Compound  System  Method  Remark  Specific resistance added to the clean boundary's [fΩ m²]  Specific resistance [fΩ m²]  Mean electron reflection probability [%]  Landauer conductance per area [×10¹⁵ S/m²]
N at the Σ11 (332)[1-10] symmetric tilt grain boundary in bcc Mo  interstitial, 1.07 solute atoms per nm²  PBEsol + Landauer transport  the same calculation in r2SCAN missed its lab check on pure metals' clean boundaries; may not be converged  0.014  0.900  52.9  0.5877
Zn-doped (101̄3)[12̄10] symmetric tilt grain boundary in hcp Ru  sitting substitutionally on Ru positions, solute excess counted as 2.25 solute atoms per nm²  PBEsol + Landauer transport  the same calculation in r2SCAN missed its lab check on pure metals' clean boundaries; may not be converged  0.139  0.459  44.5  0.9694
Co at the interface of a Σ13 (431)[1̄11] symmetric tilt bicrystal of fcc Cu  sitting substitutionally on Cu positions, solute excess counted as 3.07 solute atoms per nm²  PBEsol + Landauer transport  the same calculation in r2SCAN missed its lab check on pure metals' clean boundaries; the functionals differ widely on the added resistance; what a magnetic solute adds depends strongly on the functional; may not be converged  0.303  0.444  34.0  0.7648